Simulation summary

AlN, platinum-on-aluminum substitution, charge 0, spin 3/2, about C3v symmetry, nucleus: Al with 4 N at 1.89 to 1.91 Å, 5.02 Å from the atom with the most spin
functional: DFT-HSE06
remark: the isotropic part lacks core polarization
isotropic ²⁷Al HFCC: 2.56 MHz
axial part b of the aluminum-27 hyperfine interaction (A∥ = A_iso + 2b): 0.43 MHz

α-Al2O3 [R-3c], C on O's site next to Si on Al's site, charge 0, spin 1/2, about C1 symmetry, nucleus: Al with 5 O at 1.87 to 2.05 Å and 1 C at 2.04 Å, 2.04 Å from the atom with the most spin
functional: r²SCAN on HSE06 geometries
remark: the isotropic part lacks core polarization
isotropic ²⁷Al HFCC: 61.5 MHz
axial part b of the aluminum-27 hyperfine interaction (A∥ = A_iso + 2b): 7.02 MHz